Relaxed structures from a DFT study of the Cd vacancy at the Te core of the 30° Shockley partial in CdTe (F-43m)

They can include metastable forms and reference structures, such as a clean host or a free molecule. Learned potentials proposed many of the starting structures, and made any amorphous part.

The defect in the dipole's cell (Cd287Te288, charge +2), relaxed in r2SCAN:
575
Lattice="24.8616 -22.7179 1.0841 23.4425 22.7179 -1.3517 0 0 18.5481" pbc="T T T"
Cd 33.183 11.868 -0.669
Te 30.524 10.887 -0.552
Cd 17.098 11.786 -0.551
Te 19.819 7.062 -0.49
Te 27.887 7.087 -0.456
Cd 30.543 8.057 -0.53
Te 22.485 10.852 -0.488
Cd 25.16 11.805 -0.489
Te 17.13 14.644 -0.548
Te 25.187 14.648 -0.464
Cd 19.823 15.568 -0.468
Cd 27.861 15.613 -0.511
Cd 27.955 4.256 -0.362
Cd 22.493 8.007 -0.449
Te 19.893 18.419 -0.383
Te 27.939 18.454 -0.427
Cd 22.587 19.376 -0.356
Cd 25.512 0.469 -0.16
Cd 33.463 0.513 -0.145
Cd 31.089 -3.346 0.099
Te 36.622 -4.193 0.199
Te 17.771 -8.044 0.348
Cd 36.6 -7.076 0.319
Cd 15.021 -3.197 0.316
Cd 12.374 -6.978 0.567
Te 12.322 -4.149 0.608
Cd 39.335 -3.375 0.608
Te 9.736 -8.024 0.729
Cd 7.169 -3.273 0.836
Te 39.601 -0.499 0.92
Te 47.612 -0.498 0.893
Te 7.463 -0.439 0.877
Cd 44.959 0.473 0.935
Cd 4.775 0.489 1.032
Te 4.929 3.321 1.312
Cd 7.64 4.243 1.284
Cd 39.961 4.37 1.329
Te 7.677 7.094 1.433
Te 39.938 7.173 1.411
Cd 37.23 0.754 1.567
Te 37.257 3.51 1.639
Cd 10.372 8.025 1.567
Cd 34.536 8.13 1.628
Te 34.53 10.946 1.644
Cd 13.073 11.821 1.64
Te 13.139 3.214 1.66
Te 15.774 7.072 1.729
Cd 15.792 4.214 1.759
Te 31.898 7.117 1.788
Cd 18.457 8.004 1.812
Te 18.456 10.858 1.772
Te 26.508 10.867 1.828
Cd 21.139 11.793 1.826
Cd 29.175 11.828 1.769
Te 21.174 14.642 1.847
Te 29.185 14.664 1.805
Te 21.261 3.303 1.927
Cd 31.927 4.294 1.87
Te 23.86 7.08 1.874
Cd 26.529 8.029 1.859
Cd 23.857 15.593 1.858
Te 23.942 18.438 1.946
Cd 26.626 19.411 1.903
Te 29.3 3.293 1.967
Cd 23.931 4.241 1.963
Te 18.803 -0.478 2.07
Cd 13.645 0.371 2.096
Cd 21.459 0.471 2.107
Te 26.847 -0.49 2.179
Te 34.856 -0.498 2.184
Cd 29.501 0.466 2.165
Te 24.367 -4.255 2.374
Te 32.489 -4.26 2.433
Cd 18.99 -3.29 2.407
Cd 27.041 -3.324 2.364
Te 21.737 -19.417 2.519
Cd 24.421 -18.445 2.451
Te 24.485 -15.61 2.533
Cd 27.169 -14.657 2.511
Te 27.184 -11.817 2.525
Cd 29.87 -10.883 2.542
Te 21.78 -8.028 2.539
Te 29.851 -8.035 2.489
Cd 24.455 -7.09 2.479
Cd 35.179 -3.365 2.48
Cd 19.181 -14.615 2.629
Te 35.249 -11.836 2.629
Cd 21.828 -10.858 2.569
Cd 32.538 -7.121 2.551
Te 16.35 -4.284 2.581
Te 19.148 -11.794 2.678
Te 37.949 -8.028 2.654
Cd 16.416 -7.104 2.658
Cd 13.76 -10.829 2.823
Te 13.73 -8.004 2.849
Cd 40.648 -7.139 2.852
Te 40.707 -4.274 2.927
Cd 43.423 -3.36 3.021
Cd 11.1 -3.253 3.033
Cd 8.406 -7.082 3.055
Te 8.44 -4.248 3.157
Te 43.613 -0.512 3.24
Cd 40.995 0.512 3.247
Cd 8.641 0.602 3.254
Te 3.403 -0.465 3.364
Te 11.226 -0.452 3.437
Cd 0.721 0.475 3.446
Te 41.202 3.316 3.629
Te 8.967 3.387 3.662
Cd 38.588 8.125 3.73
Cd 11.718 4.258 3.851
Te 11.711 7.099 3.912
Te 35.905 7.212 3.932
Cd 35.857 4.414 3.968
Cd 14.413 8.004 4.032
Te 14.415 10.867 3.973
Cd 33.172 11.862 3.972
Te 17.232 3.328 4.121
Te 19.826 7.096 4.149
Cd 30.534 8.054 4.108
Te 30.515 10.885 4.086
Cd 17.104 11.788 4.085
Cd 25.165 11.809 4.149
Te 17.136 14.646 4.088
Cd 27.861 15.609 4.133
Te 33.283 3.321 4.192
Cd 19.91 4.261 4.231
Te 27.878 7.083 4.181
Cd 22.508 8.023 4.187
Te 22.488 10.864 4.15
Te 25.188 14.651 4.177
Cd 19.83 15.571 4.165
Te 19.906 18.422 4.249
Te 27.927 18.453 4.229
Te 25.28 3.293 4.3
Cd 27.938 4.249 4.277
Cd 22.601 19.383 4.265
Cd 17.619 0.536 4.412
Te 15.023 -0.519 4.505
Te 22.798 -0.478 4.464
Te 30.858 -0.507 4.498
Cd 25.466 0.461 4.475
Cd 33.471 0.515 4.494
Cd 28.454 -18.455 4.725
Te 28.415 -4.265 4.69
Te 20.326 -4.25 4.74
Cd 22.997 -3.307 4.678
Cd 31.094 -3.345 4.737
Te 25.76 -19.408 4.754
Cd 20.445 -18.436 4.847
Te 28.514 -15.614 4.819
Cd 31.207 -14.678 4.838
Cd 25.841 -10.877 4.842
Te 25.808 -8.038 4.798
Cd 20.421 -7.083 4.849
Cd 28.487 -7.108 4.802
Te 36.619 -4.2 4.835
Te 20.48 -15.607 4.937
Cd 23.161 -14.654 4.856
Te 23.161 -11.82 4.882
Te 31.223 -11.827 4.861
Te 33.916 -8.042 4.879
Cd 15.056 -3.313 4.905
Cd 33.918 -10.909 4.955
Cd 17.798 -10.845 4.997
Te 17.746 -8.017 4.994
Cd 36.597 -7.084 4.959
Te 15.116 -11.775 5.128
Cd 12.424 -7.139 5.217
Cd 39.33 -3.379 5.244
Te 12.431 -4.312 5.293
Te 9.736 -8.028 5.366
Cd 7.158 -3.322 5.51
Te 47.656 -0.491 5.488
Te 7.378 -0.457 5.628
Te 39.596 -0.502 5.554
Cd 44.994 0.469 5.553
Cd 4.681 0.482 5.725
Cd 12.699 0.445 5.755
Te 4.919 3.316 5.974
Cd 7.608 4.293 5.976
Cd 39.959 4.371 5.957
Te 39.933 7.174 6.029
Te 7.674 7.122 6.102
Cd 37.229 0.756 6.203
Te 13.033 3.252 6.2
Te 37.255 3.511 6.273
Cd 10.397 7.97 6.267
Cd 34.533 8.111 6.261
Te 34.532 10.926 6.273
Cd 13.068 11.808 6.284
Cd 15.751 4.155 6.374
Te 15.739 7.021 6.37
Te 31.893 7.105 6.419
Te 18.438 10.831 6.412
Cd 29.178 11.842 6.408
Te 29.211 14.684 6.443
Cd 31.923 4.282 6.502
Te 23.852 7.075 6.514
Cd 18.423 7.975 6.456
Cd 26.523 8.029 6.498
Te 26.511 10.869 6.466
Cd 21.121 11.773 6.466
Te 21.158 14.624 6.485
Cd 23.839 15.579 6.497
Te 21.238 3.293 6.583
Te 29.293 3.285 6.599
Cd 23.915 4.236 6.609
Te 23.911 18.425 6.583
Cd 26.587 19.398 6.551
Te 18.816 -0.514 6.783
Te 26.83 -0.496 6.806
Te 34.859 -0.5 6.824
Cd 21.484 0.467 6.795
Cd 29.486 0.458 6.797
Te 24.367 -4.261 6.993
Cd 27.042 -3.328 6.996
Cd 24.432 -18.451 7.077
Cd 27.172 -14.667 7.136
Te 29.851 -8.042 7.125
Cd 24.453 -7.097 7.111
Te 32.489 -4.262 7.07
Cd 18.988 -3.352 7.075
Cd 35.18 -3.368 7.118
Te 21.746 -19.42 7.152
Te 24.487 -15.615 7.166
Te 27.184 -11.825 7.159
Cd 21.826 -10.862 7.2
Cd 29.868 -10.89 7.173
Te 21.776 -8.031 7.163
Cd 32.536 -7.122 7.182
Cd 19.178 -14.618 7.26
Te 35.255 -11.878 7.286
Te 19.145 -11.796 7.301
Te 37.947 -8.04 7.292
Cd 16.412 -7.073 7.324
Te 16.31 -4.241 7.294
Cd 13.775 -10.881 7.472
Te 13.753 -8.059 7.532
Cd 40.646 -7.146 7.487
Te 40.706 -4.28 7.56
Cd 43.421 -3.36 7.648
Cd 8.439 -7.047 7.697
Cd 11.299 -3.336 7.692
Te 8.559 -4.197 7.793
Te 43.615 -0.51 7.852
Cd 40.998 0.517 7.871
Te 3.348 -0.478 8.045
Cd 8.206 0.7 8.03
Cd 0.676 0.479 8.093
Te 11.921 -0.559 8.277
Te 8.991 3.343 8.323
Te 41.198 3.321 8.261
Cd 38.593 8.081 8.366
Cd 11.809 4.035 8.629
Cd 35.851 4.402 8.606
Te 11.721 6.93 8.586
Te 35.9 7.199 8.569
Te 14.4 10.823 8.611
Cd 33.16 11.804 8.602
Cd 14.387 7.956 8.689
Cd 30.526 8.028 8.741
Te 30.497 10.856 8.719
Cd 17.086 11.765 8.725
Te 17.121 14.625 8.724
Te 17.093 3.298 8.791
Te 33.276 3.313 8.827
Te 19.785 7.043 8.787
Te 27.868 7.068 8.816
Cd 22.47 7.986 8.825
Te 22.468 10.832 8.786
Cd 25.144 11.786 8.784
Te 25.17 14.631 8.81
Cd 19.812 15.557 8.801
Cd 27.844 15.589 8.764
Te 25.279 3.282 8.933
Cd 19.823 4.198 8.876
Cd 27.937 4.237 8.911
Te 19.88 18.41 8.884
Te 27.907 18.434 8.856
Cd 22.571 19.373 8.902
Cd 17.463 0.535 9
Te 22.816 -0.494 9.121
Te 30.849 -0.513 9.13
Cd 25.482 0.455 9.12
Cd 33.464 0.507 9.129
Te 28.41 -4.27 9.325
Cd 23.029 -3.323 9.311
Te 25.744 -19.408 9.398
Cd 28.434 -18.45 9.378
Te 25.803 -8.039 9.433
Cd 28.485 -7.115 9.437
Te 20.364 -4.278 9.376
Cd 31.09 -3.351 9.373
Cd 20.444 -18.436 9.476
Te 28.499 -15.612 9.459
Cd 23.159 -14.653 9.486
Cd 31.182 -14.657 9.499
Te 23.155 -11.818 9.517
Te 31.217 -11.813 9.502
Cd 25.837 -10.879 9.475
Te 33.915 -8.032 9.512
Cd 20.436 -7.112 9.492
Te 36.622 -4.199 9.472
Te 14.445 -0.654 9.518
Te 20.477 -15.606 9.568
Cd 17.803 -10.865 9.629
Cd 33.912 -10.893 9.582
Te 17.76 -8.038 9.625
Cd 36.599 -7.082 9.593
Cd 14.954 -3.487 9.684
Te 15.132 -11.823 9.767
Cd 12.387 -7.248 9.886
Cd 39.334 -3.377 9.879
Te 9.696 -8.091 10.006
Te 12.325 -4.429 10.067
Cd 7.151 -3.378 10.111
Te 47.603 -0.499 10.116
Te 39.604 -0.5 10.186
Cd 44.951 0.473 10.185
Te 7.344 -0.517 10.375
Cd 4.657 0.481 10.394
Te 4.915 3.311 10.61
Cd 39.958 4.367 10.598
Cd 7.612 4.27 10.671
Te 7.667 7.108 10.73
Te 39.931 7.17 10.682
Cd 37.232 0.75 10.836
Te 37.254 3.506 10.91
Cd 10.381 7.987 10.86
Cd 34.528 8.093 10.901
Te 34.525 10.906 10.914
Cd 13.068 11.808 10.915
Te 15.742 7.016 11.023
Te 18.434 10.825 11.048
Cd 29.149 11.781 11.047
Te 13.078 3.127 11.057
Cd 31.921 4.273 11.141
Te 23.834 7.051 11.146
Te 31.886 7.095 11.057
Cd 18.424 7.969 11.105
Cd 26.505 7.997 11.133
Te 26.48 10.834 11.101
Cd 21.117 11.768 11.102
Te 21.149 14.618 11.119
Te 29.143 14.614 11.082
Cd 23.829 15.573 11.13
Te 21.217 3.278 11.203
Te 29.291 3.28 11.236
Cd 15.746 4.155 11.174
Cd 23.898 4.211 11.236
Te 23.891 18.418 11.213
Cd 26.568 19.391 11.182
Te 18.684 -0.518 11.353
Te 26.835 -0.501 11.448
Cd 21.377 0.445 11.383
Cd 29.49 0.454 11.436
Te 34.859 -0.502 11.458
Te 24.368 -4.262 11.644
Cd 27.042 -3.334 11.635
Cd 24.415 -18.443 11.718
Te 32.489 -4.264 11.706
Cd 19.006 -3.345 11.676
Te 21.731 -19.418 11.788
Te 24.479 -15.609 11.802
Cd 27.162 -14.656 11.777
Te 27.18 -11.817 11.795
Cd 21.824 -10.866 11.842
Cd 29.867 -10.888 11.821
Te 21.779 -8.035 11.815
Te 29.85 -8.039 11.764
Cd 24.455 -7.098 11.751
Cd 32.536 -7.124 11.821
Cd 35.18 -3.369 11.753
Cd 19.176 -14.623 11.896
Te 35.25 -11.868 11.903
Te 19.143 -11.802 11.942
Te 37.945 -8.041 11.926
Te 16.373 -4.314 11.949
Cd 16.429 -7.139 11.972
Cd 13.524 0.443 12.049
Cd 13.783 -10.956 12.111
Cd 40.644 -7.147 12.124
Te 13.782 -8.143 12.159
Te 40.702 -4.28 12.198
Cd 8.374 -7.183 12.349
Cd 43.416 -3.361 12.291
Te 8.364 -4.352 12.455
Cd 11.056 -3.534 12.464
Te 43.612 -0.512 12.5
Cd 40.994 0.511 12.515
Te 3.266 -0.483 12.666
Cd 0.61 0.487 12.712
Cd 8.431 0.613 12.768
Te 41.194 3.315 12.902
Te 9.006 3.358 12.973
Cd 38.592 8.093 13.021
Te 10.964 -0.694 13.142
Cd 35.855 4.402 13.245
Te 11.708 7.069 13.206
Te 35.901 7.199 13.212
Te 14.409 10.859 13.247
Cd 33.167 11.812 13.247
Cd 14.403 7.996 13.335
Cd 11.813 4.228 13.382
Te 19.815 7.074 13.427
Cd 30.527 8.027 13.38
Te 22.47 10.844 13.423
Te 30.504 10.855 13.359
Cd 17.098 11.78 13.363
Cd 25.146 11.785 13.424
Te 17.128 14.639 13.361
Te 25.151 14.624 13.449
Cd 19.821 15.565 13.44
Cd 27.823 15.572 13.408
Te 17.216 3.277 13.456
Te 33.28 3.315 13.466
Cd 19.874 4.234 13.525
Cd 27.932 4.233 13.546
Te 27.868 7.066 13.452
Cd 22.493 8.003 13.464
Te 19.888 18.416 13.523
Te 27.848 18.409 13.495
Cd 22.58 19.38 13.544
Te 25.272 3.283 13.565
Te 22.767 -0.481 13.718
Cd 17.468 0.432 13.743
Cd 25.44 0.452 13.734
Te 30.856 -0.511 13.767
Cd 33.471 0.509 13.766
Cd 23.002 -3.307 13.948
Te 25.733 -19.403 14.03
Cd 28.425 -18.438 14.011
Te 28.412 -4.266 13.965
Te 20.338 -4.249 14.02
Cd 31.092 -3.348 14.009
Cd 20.437 -18.437 14.116
Te 28.501 -15.601 14.091
Cd 23.156 -14.652 14.127
Cd 31.201 -14.679 14.149
Te 31.22 -11.828 14.141
Cd 25.836 -10.877 14.115
Te 25.806 -8.038 14.072
Te 33.914 -8.042 14.148
Cd 20.429 -7.079 14.13
Cd 28.485 -7.109 14.075
Te 36.619 -4.2 14.109
Te 20.475 -15.608 14.207
Te 23.156 -11.819 14.157
Cd 33.915 -10.908 14.219
Cd 36.596 -7.084 14.229
Cd 15.091 -3.182 14.239
Cd 17.803 -10.876 14.276
Te 17.77 -8.053 14.286
Te 14.895 -0.408 14.284
Te 15.125 -11.811 14.444
Cd 12.441 -7.28 14.499
Cd 39.332 -3.379 14.519
Te 9.731 -8.085 14.649
Te 12.55 -4.475 14.597
Cd 7.064 -3.34 14.771
Te 39.601 -0.501 14.83
Te 47.614 -0.493 14.779
Cd 44.959 0.469 14.833
Te 7.072 -0.503 14.948
Cd 4.468 0.552 15.032
Te 4.9 3.349 15.247
Cd 39.959 4.364 15.24
Cd 7.645 4.229 15.314
Te 39.936 7.167 15.325
Te 7.676 7.082 15.383
Cd 37.232 0.753 15.48
Te 13.117 3.046 15.547
Cd 10.383 7.996 15.537
Cd 34.534 8.108 15.541
Te 37.254 3.509 15.552
Te 15.764 7.037 15.647
Te 34.533 10.922 15.559
Cd 13.067 11.818 15.554
Cd 15.679 4.161 15.708
Te 31.893 7.104 15.697
Cd 18.437 7.986 15.739
Te 18.444 10.842 15.687
Te 26.502 10.858 15.739
Cd 21.126 11.778 15.743
Cd 29.171 11.813 15.683
Te 29.178 14.648 15.712
Cd 31.924 4.281 15.778
Te 23.859 7.077 15.787
Cd 26.527 8.022 15.772
Te 21.154 14.627 15.76
Cd 23.833 15.578 15.776
Cd 26.57 19.39 15.833
Te 11.354 -0.547 15.929
Te 21.265 3.301 15.851
Te 29.294 3.286 15.871
Cd 23.929 4.24 15.882
Te 23.893 18.421 15.86
Te 18.836 -0.475 16.098
Te 26.828 -0.492 16.062
Te 34.859 -0.499 16.098
Cd 21.479 0.471 16.073
Cd 29.485 0.458 16.064
Te 24.365 -4.255 16.27
Te 32.488 -4.259 16.344
Cd 18.992 -3.291 16.347
Cd 27.037 -3.323 16.27
Te 21.728 -19.419 16.427
Cd 24.41 -18.442 16.354
Te 24.478 -15.608 16.44
Cd 27.164 -14.659 16.414
Te 27.18 -11.817 16.434
Cd 29.865 -10.882 16.449
Te 21.78 -8.027 16.445
Te 29.85 -8.035 16.4
Cd 24.454 -7.09 16.386
Cd 35.18 -3.366 16.391
Cd 19.182 -14.627 16.54
Cd 21.828 -10.857 16.479
Cd 32.536 -7.119 16.452
Te 35.249 -11.857 16.552
Te 19.153 -11.808 16.584
Te 37.947 -8.031 16.564
Cd 16.415 -7.079 16.594
Te 16.359 -4.271 16.555
Cd 11.099 -3.294 16.73
Cd 13.775 -10.88 16.78
Cd 40.647 -7.141 16.761
Te 40.707 -4.276 16.837
Te 13.761 -8.064 16.857
Cd 43.423 -3.359 16.931
Cd 8.401 -7.102 16.967
Te 8.441 -4.272 17.039
Cd 8.819 0.426 16.995
Te 43.616 -0.51 17.147
Cd 40.997 0.512 17.156
Te 3.267 -0.487 17.361
Cd 0.617 0.488 17.394
Te 41.199 3.316 17.543
Te 9.058 3.234 17.58
Cd 38.592 8.098 17.655
Cd 11.838 4.128 17.759
Te 11.729 7.009 17.847
Cd 35.853 4.409 17.884
Te 35.902 7.206 17.851
Cd 14.401 7.995 17.94
Te 14.41 10.86 17.882
Te 17.181 3.271 18.033
Te 33.278 3.32 18.105
Cd 19.847 4.209 18.144
Te 14.623 -0.519 18.232
Te 25.301 3.298 18.207
Cd 17.258 0.417 18.321
Te 22.858 -0.483 18.383
Te 30.848 -0.507 18.402
Te 28.408 -4.262 18.601
Cd 23.019 -3.313 18.59
Te 25.728 -19.4 18.668
Cd 28.418 -18.435 18.651
Te 28.496 -15.597 18.734
Te 25.804 -8.033 18.71
Cd 28.485 -7.106 18.712
Te 20.359 -4.256 18.658
Cd 20.443 -18.435 18.758
Cd 31.189 -14.657 18.762
Cd 23.162 -14.65 18.768
Te 23.159 -11.815 18.795
Te 31.218 -11.811 18.772
Cd 25.84 -10.873 18.754
Te 33.914 -8.019 18.785
Cd 20.435 -7.082 18.768
Te 20.481 -15.606 18.852
Cd 17.81 -10.865 18.908
Cd 33.908 -10.879 18.851
Te 15.133 -11.805 19.075
